crystal	symmetry	system	theory	result
(110) YScInAl surface	F-43m	7.5 Å film	GGA-PBEsol	work function 3.9 eV
Au4Cu5Zn	C2/m	(110) surface, 11.2 Å film	BEEF-vdW	density of states within about 0.2 eV of the Fermi level 0.319 states/eV per atom